DFT results

Formula & Symmetry & System & Theory & Result \\
\hline
3R-copper indium oxide & - & -1.5% [1$\bar{1}$00] uniaxial strain & DFT-LDA & energy relative to the unstrained structure 1.238 meV atom⁻¹; stress along the uniaxial loading direction (positive for tension) -1.968 GPa \\
ordered Mg$_{0.4}$Zn$_{0.6}$O & Imm2 & (001)-plane biaxial strain: -4.5% & DFT (PBEsol) & energy relative to the unstrained structure 17.40 meV atom⁻¹; average in-plane stress (tensile positive) -5.453 GPa \\
Cu2HgSiS2TeSe & P1 & -1.5% biaxial strain in the (001) plane & DFT (r2SCAN) & energy relative to the unstrained structure 2.381 meV atom⁻¹; average in-plane stress (tensile positive) -1.114 GPa \\
silver thiogallate (AgGaS$_2$) & R$\bar{3}$m & shear strain of +1.5% between the [11$\bar{2}$0] and [1$\bar{1}$00] directions & MACE-MPA-0+D3(BJ) (machine-learned potential) & energy relative to the unstrained structure 0.396 meV atom⁻¹; shear stress τ 0.425 GPa \\
Ga$_4$Al$_2$P$_3$As$_3$ & Pm & +3.6% strain along the [100] axis, no transverse cell relaxation & PET-OMat-S (machine-learned potential) & energy relative to the unstrained structure 11.48 meV atom⁻¹; stress along the uniaxial loading direction (positive for tension) 4.464 GPa \\
CeCuHf$_2$N$_4$ & Cmcm & +2.4% biaxial (001) strain at constant perpendicular cell length & MACE-MPA-0 (machine-learned potential) & energy relative to the unstrained structure 18.75 meV atom⁻¹; average in-plane stress (tensile positive) 9.613 GPa \\
CaMn$_2$P$_2$ & I4/mmm & (001)-plane biaxial strain: +0.5% & DFT (PBEsol) & energy relative to the unstrained structure 0.638 meV atom⁻¹; average in-plane stress (tensile positive) 1.279 GPa \\
ordered HfS$_{0.5}$Se$_{1.5}$ & P3m1 & (0001)-plane biaxial strain: -1% & PET-OMat-S+D3(BJ) (machine-learned potential) & energy relative to the unstrained structure 2.081 meV atom⁻¹; average in-plane stress (tensile positive) -1.436 GPa \\
B1 indium(III) phosphide & - & (001)-plane biaxial strain: -1.5% & PET-MAD-S 1.6 (machine-learned potential) & energy relative to the unstrained structure 5.488 meV atom⁻¹; average in-plane stress (tensile positive) -2.925 GPa \\
Rb2AgLaCl6 & Fm-3m & -1.5% biaxial strain in the (110) plane & PET-MAD-S 1.6 (machine-learned potential) & energy relative to the unstrained structure 1.349 meV atom⁻¹; average in-plane stress (tensile positive) -0.476 GPa \\
2H-YCuO$_2$ & P6$_3$/mmc & (10$\bar{1}$0)-plane biaxial strain: +1.2% & DFT (r2SCAN) & energy relative to the unstrained structure 3.340 meV atom⁻¹; average in-plane stress (tensile positive) 3.056 GPa \\
Hg$_4$ZnSe$_2$Te$_3$ & R3m & shear strain of +3% between the [0001] and [1$\bar{1}$00] directions & DFT-LDA & energy relative to the unstrained structure 1.105 meV atom⁻¹; shear stress τ 0.385 GPa \\